Within r2SCAN, VPt4Ni3Si4 (space group #6) is found to have an average distance from the V site to its 5 nearest neighbors of 2.559 Å.